Calculated properties

compound & space group & case & functional & remark & result \\
\hline
amorphous form of InGaZnO$_4$ & - & O atom (bonded to 1 In, 2 Ga and 1 Zn; 2.98 Å from the defect) at an O vacancy holding one H (charge -1; as H on metal; the missing O was bonded to 2 Ga and 1 Zn; nearest metals Ga at 1.6 Å, Zn at 1.6 Å, Ga at 1.9 Å, Zn at 3.6 Å and Ga at 3.8 Å) & LAK on r2SCAN geometries & such values missed their lab check; a learned potential made the glass; metals trap two of the electrons, and in HSE06 such forms are almost never as stable as charge +1; includes a lasting rearrangement of the glass & quadrupole coupling C_Q of ¹⁷O 3.39 MHz \\
an adatom of In on free-standing monolayer 2H-MoS2 & - & - & r2SCAN+rVV10 & - & most stable charge with Fermi level in mid gap 1 e \\
surface-bound CH$_2$CHCH on (10-11)-oriented hexagonal MoSi$_2$ with silicon termination & - & - & rev-vdW-DF2 & this method missed its lab check & formation energy (against CH4(g) and H2(g)) 2.43 eV \\
(101) surface of α-cristobalite SiO$_2$ with a single-silanol density of 4.9 nm⁻² & - & surface O atom (bonded to H and Si, and to Ga of the adsorbate; donating an H bond to O; 0.1 Å below the adsorbate-free surface's top heavy atom) beside the adsorbed product of the step O-GaEt2* + H2O → O-GaEt(OH)* + C2H6 (earlier: GaEt3 binds at O-H and loses Et as C2H6), adsorbed at an areal density of 0.61/nm² & r2SCAN+rVV10 & the product may have lower forms & bond length O-H 0.97 Å; bond length O-Si 1.68 Å; bond length O-Ga (to the adsorbate) 2.16 Å; hydrogen-bond length from H to its acceptor (donated to O) 2.30 Å \\
oxidation of Si(SiH$_3$)(OH)$_2$-SiH$_3$ (a cluster analogue of silicon) at its Si-Si linkage by H$_2$O$_2$ plus HF in aqueous media & - & nonconcerted oxidation, 3 additional explicit H₂O, 1 M preformed etchant complex & ωB97M-V/C-PCM//B3LYP-D4 & this method missed its lab check & Gibbs energy of the reactant complex relative to the separated reactants (25 °C) 17.3 kJ/mol; Gibbs energy of the first transition state relative to the separated reactants (Si-O forms and H transfer, 25 °C) 77.5 kJ/mol; Gibbs energy of the intermediate relative to the separated reactants (adduct, 25 °C) 73.5 kJ/mol; Gibbs energy of the second transition state relative to the separated reactants (Si-O forms, Si-Si breaks, O-O breaks and 2 H transfers, 25 °C) 93.6 kJ/mol; Gibbs energy of the product complex relative to the separated reactants (25 °C) -536.6 kJ/mol \\
Si(100)-(2×1) surface made up of H–Si–Si–OH dimers with all OH groups on one side of the row & - & band of the umbrella of CH3 bonded to C (mixed with the wag of CH2 bonded to C and N; 3 modes per cell) at the reacting site after the step O-H* + Hf(NEtMe)4 → O-Hf(NEtMe)3* + HNEtMe, in-plane cell area of 1.2 nm² & GGA-PBEsol & the product may have lower forms & harmonic wavenumber (intensity-weighted mean) 1331 cm-1 \\
baddeleyite (zirconia) & - & C$_{\mathrm{O}}$-N$_{\mathrm{O}}$ complex, charge +1, on the O site with 3 Zr at 2.05 to 2.16 Å, atom: Zr with 5 O at 2.11 to 2.18 Å, 1 N at 2.15 Å and 1 C at 2.34 Å, 2.2 Å from the defect & r2SCAN ΔSCF & such values missed their lab check, which had only other elements; less sure, as charge may have moved towards the hole & core-level Zr 3d binding-energy shift (relative to the perfect crystal) -0.68 eV; final-state (screening) part of the Zr 3d shift (relative to the perfect crystal) -0.44 eV \\
amorphous organosilicate dielectric (SiCOH) with a CH$_2$ bridge fraction of 0.25 (model composition Si$_{32}$C$_{16}$O$_{48}$H$_{32}$) & - & one H2 molecule, TS structure at one cell's bottleneck, ring: 9 Si, 3 C, 6 O, center to nearest atom of undisturbed glass: 1.06 Å, shortest contact: H–H 1.94 Å & r2SCAN+rVV10 & the glass is a bond-switching model & Bader charge of the molecule 0.00 e; bond length in the molecule 0.742 Å; largest displacement of an atom of the glass 1.47 Å; strain energy of the glass 0.31 eV \\
hexagonal YPdPb & P-62m & r2SCAN-relaxed structure & r2SCAN+SOC & - & ballistic conductance per area (across the (0001) plane) 0.428 ×10¹⁵ S/m²; ballistic conductance per area (across the (10-10) plane) 0.158 ×10¹⁵ S/m²; ballistic conductance per area (across the (11-20) plane) 0.155 ×10¹⁵ S/m²; ballistic conductance per area (across the (10-11) plane) 0.379 ×10¹⁵ S/m² \\
a-HfO$_2$ with a surface OH coverage of 6.7 per nm² & - & reaction C4H12NOSi* + H2O → C4H13NOSi + OH* at a full inhibitor layer of bis(dimethylamino)dimethylsilane (bound by SiMe2(NMe2)2 + H* → SiC4H12N* + C2H7N; 1.7 per nm²), in-plane cell area 1.19 nm², pressure of the gas 10 Pa & transition-state theory on rev-vdW-DF2//r2SCAN+rVV10 & r2SCAN+rVV10 missed its lab check on layers' densities and losses; one patch of a glass that a learned potential made & Arrhenius activation energy of the reaction from the adsorbed state (250 °C) 0.49 eV; log10 of the rate constant of the reaction from the adsorbed state in s⁻¹ (250 °C) 7.1; Arrhenius activation energy of desorption of the gaseous product (250 °C) 0.84 eV; log10 of the rate constant of desorption of the gaseous product in s⁻¹ (250 °C) 11.1; log10 of the reaction probability per collision (250 °C) -6.2 \\
amorphous Si3N4 with 4.3 NH2 and 4.3 NH per nm², carrying the product of N-H* + Ru(C6H6)(chd) → N-Ru(C6H6)(chd·H)* & - & reaction Ru(C6H6)(chd·H)* + H2 → RuH(C6H6)(chd·H)* + H* (with that H on an atom that held the fragment), A = 1.16 nm² per cell & HSE06-D3(BJ)//r2SCAN+rVV10 & not checked against measurements; its edge-sharing tetrahedra may be unusually reactive; one patch of a glass that a learned potential made; the precursor's own reaction is doubtful; the slab has a lower form & reaction energy (from the separated reactants to the adsorbed products) -0.53 eV \\
amorphous Ga-Zn oxide (Ga:Zn = 2:1) & - & Ga atom (bonded to 4 O; 3.40 Å from the defect) (the higher in coupling of 2 such) at an O vacancy holding two H (charge 0; as two H on metals; the missing O was bonded to 3 Ga; nearest metals Ga at 1.9 Å, Ga at 2.0 Å, Ga at 2.4 Å, Ga at 3.3 Å and Ga at 3.4 Å) & r²SCAN & such values missed their lab check; a learned potential made the glass & quadrupole coupling C_Q of ⁷¹Ga 11.0 MHz; field-gradient asymmetry η 0.35 \\
gas-phase ion-pair formation e⁻ + SiF2(OSiMe3) → SiF(OSiMe3)⁺ + F⁻ + e⁻ & - & - & PBE0-D3(BJ)//ωB97X-D3(BJ) & not checked against measurements & thermochemical threshold energy at 0 K 10.24 eV \\
amorphous Ga-Zn mixed oxide with a molar Ga-to-Zn ratio of 5:1 & - & Ga atom (bonded to 5 O; 3.51 Å from the defect) at an O vacancy holding one H (charge +1; as H on metal; the missing O was bonded to 3 Ga; nearest metals Ga at 1.8 Å, Ga at 2.2 Å, Ga at 2.4 Å, Ga at 3.3 Å and Ga at 3.5 Å) & r²SCAN & such values missed their lab check; a learned potential made the glass; the sign means little, as η is near 1 & quadrupole coupling C_Q of ⁷¹Ga -8.4 MHz; field-gradient asymmetry η 0.94 \\
S–Mn pair (neutral atoms, isolated) & - & b = 0 trajectory on the lowest electronic state found, as a function of relative translational energy & scalar-relativistic Hartree-Fock & not checked against measurements & distance of closest approach (at 1 eV) 1.800 Å; distance of closest approach (at 3 eV) 1.673 Å; distance of closest approach (at 10 eV) 1.468 Å; distance of closest approach (at 30 eV) 1.199 Å; distance of closest approach (at 100 eV) 0.914 Å; distance of closest approach (at 300 eV) 0.695 Å \\
gaseous SiCl2 & - & name: silicon dichloride & B2GP-PLYP-D3(BJ)//ωB97X-D3(BJ) & - & vertical ionization energy 9.98 eV; adiabatic ionization energy 9.50 eV; adiabatic electron affinity 1.17 eV \\
antipolar orthorhombic (Pbca) HfO2 with Ca on 3.12% of the cation sites and compensating vacancies on 1.56% of the O sites & - & clamped to the polar phase's (001) plane at +1% biaxial strain, in its own lowest orientation, one quasi-random Hf31CaO63 cell & GGA-PBEsol & not checked against measurements & shortest edge of the pseudocubic cell 4.967 Å; middle edge of the pseudocubic cell 5.071 Å; longest edge of the pseudocubic cell 5.285 Å \\
an adlayer of SiH on Si-terminated C54-TiSi2(111) & - & 1.36 nm² cell & optB88-vdW//rev-vdW-DF2 & not checked against measurements; the surface itself rearranges & mean formation energy per adsorbate (6.6 per nm², against SiH4(g) and H2(g)) -0.27 eV; mean formation energy per adsorbate (8.8 per nm², against SiH4(g) and H2(g)) -0.24 eV; mean formation energy per adsorbate (11.0 per nm², against SiH4(g) and H2(g)) -0.18 eV; mean formation energy per adsorbate (13.2 per nm², against SiH4(g) and H2(g)) -0.04 eV \\
Zr–Xe pair (neutral atoms, isolated) & - & lab energies for Xe on stationary Zr, classical scattering off the repulsive wall of the lowest electronic state found & scalar-relativistic r2SCAN & not checked against measurements & nuclear stopping cross section (at 244 eV) 706 eV Å²; nuclear stopping cross section (at 732 eV) 1290 eV Å²; nuclear stopping cross section (at 2439 eV) 2280 eV Å²; nuclear stopping cross section (at 7318 eV) 3650 eV Å² \\
gaseous Al2(StBu)6 & - & from the crystal with space group P-1, 1 formula unit per primitive cell, an ordered model of a disordered crystal & rev-vdW-DF2 & - & dipole moment 0.74 D; mean Al-S bond length 2.294 Å \\
amorphous In-Ga-Zn oxide (In:Ga:Zn = 3:1:1) & - & O atom (neighbours Ga at 1.82 Å (which has 4 O), In at 2.07 Å (5 O), In at 2.09 Å (6 O)), defect-free, quenched sample 4, 1 eV broadening, energy scale calibrated to ZnO's measured peak & LAK with a full core hole on r2SCAN geometries & not checked against measurements; a learned potential made the glass & peak cross-section of the O K-edge absorption (1st of 4 peaks) 1.02 Mb; peak cross-section of the O K-edge absorption (2nd of 4 peaks) 0.78 Mb; peak cross-section of the O K-edge absorption (3rd of 4 peaks) 0.63 Mb; peak cross-section of the O K-edge absorption (4th of 4 peaks) 0.40 Mb \\
O at the fcc Rh Σ5 (210)[001] symmetric tilt GB & - & most stable interstitial segregation site, A = 0.81 nm² per solute atom & r²SCAN & this method missed its lab check & segregation energy from an interstitial site in bulk Rh (negative if bound) -1.50 eV \\
the gas-phase dissociative ionization e⁻ + PHCl → PH⁺ + Cl + 2 e⁻ & - & - & CCSD(T)//ωB97X-D3(BJ) & not checked against measurements & thermochemical threshold energy at 0 K 13.36 eV \\
amorphous indium gallium zinc oxide with an atomic ratio of In:Ga:Zn = 3:1:2 & - & O atom (bonded to 1 In and 2 Ga at 1.89 to 2.13 Å), quenched structure 2, no defects & r²SCAN & such values missed their lab check; a learned potential made the glass & quadrupole coupling C_Q of ¹⁷O 4.23 MHz; field-gradient asymmetry η 0.55 \\
initially bare Al(111), after adsorbing 3.6 S per nm² & - & 0.83 nm² cell & r2SCAN+rVV10 & from a provisional projection & mean S-Al ICOHP (added S bonded to 3 Al, in an fcc hollow) -4.34 eV; mean S-Al bond order ICOBI (added S bonded to 3 Al, in an fcc hollow) 0.63 \\
atomic O adsorbed on amorphous Si2N2O with 1.7 NH2, 3.4 OH and 3.4 NH per nm² & - & areal density of adsorbates: 0.85 nm⁻² & r2SCAN+rVV10 & one small patch, and a learned potential made the glass; the surface is metastable, as it has a lower form; a bond of the surface opens & shortest bond from adsorbate O to surface Si 1.67 Å; shortest bond from adsorbate O to surface N 1.50 Å \\
clean (110) surface of tungsten & - & reaction Hf(NMe2)4 → Hf(NMe2)3* + NMe2* (Hf(NMe2)4 = tetrakis(dimethylamido)hafnium) at a full inhibitor layer of 1,3-dimethylimidazol-2-ylidene (bound by IMe → C5H7N2* + ½ H2; 3.4 per nm²), less one molecule per cell,, A = 1.48 nm² per cell & rev-vdW-DF2//r2SCAN+rVV10 & not checked against measurements & transition-state energy (relative to the separated reactants) 1.20 eV; activation barrier (from the adsorbed state) 2.05 eV; shift of the transition-state energy by the inhibitor (inhibited less uninhibited surface, each at its best site) 4.20 eV; reaction energy (from the separated reactants to the adsorbed products) 0.84 eV \\
amorphous Al$_2$O$_3$ surface at a coverage of 7.2 OH per nm² & - & O atom (bonded to H and C; donating an H bond to O) of intact adsorbed acetic acid, adsorbed at an areal density of 0.90/nm² & r2SCAN ΔSCF on r2SCAN+rVV10 geometries & one small patch, and a learned potential made the glass; the surface is metastable, as it has a lower form & core-level O 1s binding energy (from the vacuum level of the adsorbate-free surface, calibrated to one measured line) 539.12 eV; core-level O 1s binding-energy shift (relative to the substrate's own line) 3.09 eV; initial-state part of the O 1s shift (relative to the substrate's own line) 2.34 eV; final-state (screening) part of the O 1s shift (relative to the substrate's own line) 0.75 eV \\
dissociation of adsorbed CH$_3$N(CH$_2$)CH$_3$ into adsorbed CH$_3$N(CH$_2$)CH$_2$ and H on Mo(110) & - & - & r2SCAN+rVV10//rev-vdW-DF2 & the same calculation in rev-vdW-DF2 missed its lab check & activation barrier from the adsorbed reactant 0.65 eV \\
4H-SiC & P63mc & P on C's site next to interstitial H, 4H polytype, charge +1, spin 1/2, on the hexagonal site of C, about Cs symmetry, nucleus: Si with 3 C at 1.85 to 1.86 Å, 1 H at 1.95 Å and 1 P at 2.16 Å, 1.95 Å from the atom with the most spin & r2SCAN on HSE06 geometries & this charge is never the stable one; the isotropic part lacks core polarization & isotropic ²⁹Si hyperfine coupling a -64.6 MHz; axial ²⁹Si hyperfine coupling b (A∥ = a + 2b) -4.00 MHz \\
conversion of H$_2$O$_2$ and GeF$_3$(GeH$_3$) to H$_2$O and GeF$_3$(OGeH$_3$) in an aqueous medium & - & 1 M undissociated species in pure water, implicit solvent only & LC-ωPBE-D3(BJ)/SMD//B3LYP-D4 & checked against only a few measurements & Gibbs energy of reaction at 25 °C -331.6 kJ/mol \\
bare Ir(111) & - & reaction MoCl5 → MoCl4* + Cl*, 1.02 nm² cell, gas at 10 Pa & transition-state theory on r2SCAN+rVV10 & this method missed its lab check on sticking probabilities & Arrhenius activation energy of the reaction from the adsorbed state (250 °C) 0.14 eV; log10 of the prefactor of the reaction from the adsorbed state in s⁻¹ (250 °C) 12.9; log10 of the rate constant of the reaction from the adsorbed state in s⁻¹ (250 °C) 11.5; log10 of the reverse rate constant in s⁻¹ (250 °C) 8.6; log10 of the forward rate per site in s⁻¹, ignoring the reverse reaction (250 °C) 4.1 \\